Formula	Space group	Theory	Theoretical smallest direct gap [eV]
Ca₈SnO₆	Cmmm	r²SCAN	0.24